{"compound": "cubic AuAl₂ (purple plague)", "space_group": "Fm3̄m", "system": "Zr(Au)", "method": "r2SCAN", "q_Bader(Zr) [e]": 0.43, "local magnetic moment on Zr [μB]": 0, "relaxation volume ΔV_rel [Å³]": 8.6, "closest Zr-Al contact [angstrom]": 2.67}
{"compound": "bare monoclinic ZrO2(-111)", "system": "surface Zr atom (bonded to 6 O, and to Cl of the adsorbate; 1.4 Å below the adsorbate-free surface's top heavy atom) beside intact adsorbed Cl2, coverage 0.75 per nm²", "method": "r²SCAN on r²SCAN+rVV10 geometries", "remark": "at best metastable, as a reacted form is lower", "ground-state partial charge on Zr from Bader analysis [e]": 2.62, "Bader atomic charge q(Zr) in the core-hole final state, hole charge counted [e]": 2.66}